{"compound": "sublimation Li2(hmds)2(C4H10O)2(s) → Li2(hmds)2(C4H10O)2(g) (C4H10O has SMILES CCOCC)", "system": "molecular solid, space group: P-4n2, formula units per primitive cell: 2", "method": "rev-vdW-DF2", "remark": "this method missed its lab check on differences between like compounds", "change in zero-point energy on sublimation [kJ/mol]": -1.9}
{"compound": "Be4(NO3)6O in solid form", "system": "crystal of discrete molecules, P3, 3 f.u. per primitive cell", "method": "rev-vdW-DF2", "remark": "this method missed its lab check on differences between like compounds", "change in zero-point energy on sublimation [kJ/mol]": -4.0}